{"compound": "Pt1 Te1", "space_group": "P4_2/mmc", "method": "DFT-HSE06", "remark": "doubtful: it includes the strain energy of another functional's geometry", "formation energy [eV atom⁻¹]": -0.48}
{"compound": "ordered Cd0.625Hg0.375S0.5Se0.5", "space_group": "R3m", "system": "P_Se center (site 2 of 4), 1 in 12", "method": "DFT-HSE06", "computed largest eigenvalue gap in the neighborhood of the Fermi level [eV]": 0.492, "computed HOMO-LUMO gap [eV]": 0.000}
{"compound": "silver aluminum disulfide", "space_group": "P3m1", "system": "C_S center (4-fold site), 1 in 18", "method": "AM05", "remark": "doubtful: it includes the strain energy of another functional's geometry", "substitutional energy [eV]": 5.60}
{"compound": "Hg2 Mg2 S7 Zn3", "space_group": "Cm", "method": "DFT-PBEsol", "computed band-gap energy [eV]": 1.31}
{"compound": "MgCdZnSe2S", "space_group": "C2", "method": "PET-OMat-S (machine-learned potential)", "bulk elastic modulus [GPa]": 51}
{"compound": "N1 Sn1 Ti2", "system": "(11-20) surface slab, about 8 Å thick (on the ordered crystal's own axes)", "method": "DFT-PBEsol", "work function Φ [eV]": 3.66}
{"compound": "Cu4 Ga2 Mn1 Ti1", "space_group": "P4/mmm", "system": "Ta_Ti center, 1 in 4", "method": "BEEF-vdW", "mean density of states in a window of roughly ±0.4 eV centred on E_F [states/eV per atom]": 0.375, "spin polarization P close to the Fermi level [%]": 5.28, "total spin moment m_s of the cell [μ_B]": 15.64, "max. atomic spin moment m_s [μ_B]": 3.557}
{"compound": "In1 Pt1 Th1", "space_group": "P-62m", "method": "mBEEF", "mean density of states in a window of roughly ±0.4 eV centred on E_F [states/eV per atom]": 0.491}
{"compound": "Hf2 Pt1 S1 Se4 Te1", "space_group": "Cm", "method": "HSE06+D3", "computed band-gap energy [eV]": 0.86}
{"compound": "N3 Sc2 Y1(100) surface", "space_group": "Cmcm", "system": "5.7 Å film", "method": "DFT-PBEsol", "E_surf [J/m²]": 1.61}
{"compound": "As1 Hf2 Si1 Te2", "space_group": "P-4m2", "system": "two-dimensional (2D) nanosheet, 1 layer", "method": "HSE06+D3(BJ)", "mean density of states in a window of roughly ±0.2 eV centred on E_F [states/eV per atom]": 0.183}
{"compound": "Sc1 Te1 Y1", "space_group": "P4/nmm", "method": "r2SCAN+SOC", "mean density of states in a window of roughly ±0.4 eV centred on E_F [states/eV per atom]": 0.792}
{"compound": "Cu4 La3 Pt2", "space_group": "C2/m", "method": "MACE-MPA-0 (machine-learned potential)", "G_Hill [GPa]": 16.54, "VRH Young's modulus [GPa]": 46.16, "Poisson's ratio (Voigt–Reuss–Hill average)": 0.396, "longitudinal wave velocity of the polycrystalline aggregate [km s⁻¹]": 3.246, "aggregate shear-wave velocity V_S [km s⁻¹]": 1.349, "elastic Debye temperature θ_D [K]": 163.3}
{"compound": "S9 Ta1 Te1 W4", "space_group": "R3m", "system": "neutral F_i center, 45-atom cell, from the pure elements", "method": "rev-vdW-DF2", "remark": "doubtful: it includes the strain energy of another functional's geometry", "formation energy [eV]": -1.09}
{"compound": "Fe1 Ir4 Ru1(110) surface", "space_group": "Pmmm", "system": "4.4 Å film", "method": "TASK", "mean density of states in a window of roughly ±0.2 eV centred on E_F [states/eV per atom]": 1.164, "spin polarization P close to the Fermi level [%]": -4.53, "max. atomic spin moment m_s [μ_B]": 3.407}
{"compound": "WRh2", "space_group": "I41/amd", "method": "DFT-PBEsol", "volume per atom [Å³ per atom]": 14.1}
{"compound": "La3Ni4Ga2", "space_group": "C2/m", "system": "Al substituting for Ga, 1 in 6", "method": "DFT-PBEsol", "mean density of states in a window of roughly ±0.4 eV centred on E_F [states/eV per atom]": 0.785}
{"compound": "Cl4 Fe1 Li1(100) surface", "space_group": "I-4", "system": "8.4 Å film", "method": "DFT-r2SCAN", "avg. NN distance r_NN [angstrom]": 2.221, "z_max − z_min of the slab's atomic positions [angstrom]": 8.142, "shortest nearest-neighbor distance [angstrom]": 2.121}
{"compound": "Ca6HfSe8", "space_group": "Fm-3m", "method": "DFT-PBEsol", "electron effective mass m* [m0]": 0.50}
{"compound": "As1 Li1 Rb2", "space_group": "Cmcm", "system": "Mn_Li center, 1 in 8", "method": "DFT-r2SCAN", "a [angstrom]": 10.64, "unit cell dimension b [angstrom]": 8.229, "cell parameter along the c axis [angstrom]": 6.216, "average distance from the dopant site to its 2 nearest neighbors [angstrom]": 2.436, "volumetric strain based on volume per atom [%]": 0.356}
{"compound": "MgPdGa", "space_group": "Pnma", "system": "(100) surface, 5.8 Å film", "method": "HSEsol", "computed band-gap energy [eV]": 0.00}
{"compound": "Cd1 Ni4 Y1", "space_group": "F-43m", "method": "DFT-r2SCAN", "mean density of states in a window of roughly ±0.4 eV centred on E_F [states/eV per atom]": 0.784}
{"compound": "Nb3 W1(0001) surface", "space_group": "R-3m", "system": "5.6 Å film", "method": "DFT-HSE06", "remark": "doubtful: it includes the strain energy of another functional's geometry", "E_surf [J/m²]": 2.90}
{"compound": "B4 Ta1 V1(11-20) surface", "space_group": "P6/mmm", "system": "4.6 Å film", "method": "DFT-PBEsol", "work function Φ [eV]": 5.34}
{"compound": "monazite-type calcium selenate", "method": "DFT-HSE06", "computed largest eigenvalue gap in the neighborhood of the Fermi level [eV]": 5.948, "computed HOMO-LUMO gap [eV]": 5.948}
{"compound": "Al4 Ge2 La3(010) surface", "space_group": "C2/m", "system": "4.3 Å film", "method": "rev-vdW-DF2", "mean density of states in a window of roughly ±0.2 eV centred on E_F [states/eV per atom]": 0.593}
{"compound": "Rh1 Sn2(101) surface", "space_group": "I4/mcm", "system": "8.5 Å film", "method": "DFT-PBEsol", "E_surf [J/m²]": 0.98}
{"compound": "Be1 Cd1 Mg1 Se3", "space_group": "Cc", "method": "DFT-r2SCAN", "electron effective mass m* [m0]": 0.20}
{"compound": "C3 Hf1 Ta2 V1", "space_group": "R3m", "system": "neutral Va_Ta center (site 1 of 2), 28-atom cell, from the pure elements", "method": "DFT (LDA)", "remark": "doubtful: it includes the strain energy of another functional's geometry", "formation energy [eV]": 4.95}
{"compound": "Se4 Sn1 Zr1", "system": "neutral Va_Se center (site 1 of 3) in a sheet, 36-atom cell", "method": "DFT-r2SCAN", "remark": "doubtful", "work function Φ [eV]": 5.12}
{"compound": "P2 Rh5 Sr1", "space_group": "Immm", "method": "DFT-HSE06", "formation energy [eV atom⁻¹]": -0.90}
{"compound": "Al3 Hf3 Pd1 Rh2", "space_group": "P-62m", "method": "r2SCAN+SOC", "computed band-gap energy [eV]": 0.00}